Simulation summary

## Mn5Ge in Cmmm
MACE-MPA-0 (machine-learned potential) results
remark: doubtful: it relaxed to a cell whose proportions differ from the given one's by over 8%
lowest zone-centre optic mode frequency (negative when imaginary): 108.0 cm-1

## Ga5P3As2 in Cm
DFT-PBEsol results
lowest zone-centre optic mode frequency (negative when imaginary): 70.05 cm-1

## rhombohedral MgAg3In3 in R-3
DFT-PBEsol results
lowest zone-centre optic mode frequency (negative when imaginary): 41.39 cm-1

## LaY4P5 in Immm
SevenNet-0 (machine-learned potential) results
lowest zone-centre optic mode frequency (negative when imaginary): 76.01 cm-1

## monoclinic Sr3In4Al2 in C2/m
DFT-PBEsol results
lowest zone-centre optic mode frequency (negative when imaginary): 38.96 cm-1

## orthorhombic HgZn4S4Se in Imm2
Stillinger-Weber (force field) results
lowest zone-centre optic mode frequency (negative when imaginary): 49.33 cm-1

## tetragonal ZrPd2Zn2 in P4/mbm
DFT-PBEsol results
lowest zone-centre optic mode frequency (negative when imaginary): 54.73 cm-1

## tetragonal FeNi5 in P4/mmm
PET-OMat-S (machine-learned potential) results
lowest zone-centre optic mode frequency (negative when imaginary): 108.3 cm-1

## Zr4SiC2P in P-6m2
DFT-PBEsol results
lowest zone-centre optic mode frequency (negative when imaginary): 99.54 cm-1

## trigonal FeCo3Ni2 in P3m1
EAM (force field) results
lowest zone-centre optic mode frequency (negative when imaginary): 61.98 cm-1

## Ru3CoNi2 in Cm
DFT-PBEsol results
lowest zone-centre optic mode frequency (negative when imaginary): 145.5 cm-1

## LaPtBi in P63mc
DFT-PBEsol results
lowest zone-centre optic mode frequency (negative when imaginary): 44.53 cm-1

## hexagonal SrCu3 in P63/mmc
PET-MAD-S 1.6 (machine-learned potential) results
lowest zone-centre optic mode frequency (negative when imaginary): 40.51 cm-1

## orthorhombic ScZnSn in Pnma
DFT-PBEsol results
lowest zone-centre optic mode frequency (negative when imaginary): 49.98 cm-1

## trigonal Ti3IrCo2 in P-3m1
DFT (r2SCAN) results
lowest zone-centre optic mode frequency (negative when imaginary): 85.91 cm-1

## tetragonal La4YSn3 in I4/mcm
MACE-MPA-0 (machine-learned potential) results
lowest zone-centre optic mode frequency (negative when imaginary): 44.20 cm-1